DFT results

With PBEsol, we obtain for SnGeSi2O8 [Immm, orthorhombic] a directionally averaged long-wavelength refractive index of 1.999.